compound, symmetry, case, method, electron work function [eV]
HfTe, P4/nmm, "sheet, 3 layers", HSE06+D3(BJ), 3.36
MgNi₂Al, Fm-3m, "(110) surface, 10.3 Å thick film", HSE06 hybrid DFT, 4.31
BaCuAlSi2, I-4m2, "(100) surface, 6.5 Å film", optB86b-vdW, 3.75
La₆SbBi₅, C2/m, "(010) surface, 20.8 Å thick film", r2SCAN meta-GGA, 3.58